Calculated properties

Compound, Space group, Theory, Remark, Energy relative to the composition-weighted average of Ca3ZnO4 and Ba3ZnO4 in their Cmmm forms [meV per atom]
barium calcium zinc oxide Ba2CaZnO4, "Cmmm, no. 65", WC, doubtful: it includes the strain energy of another functional's geometry, 102.8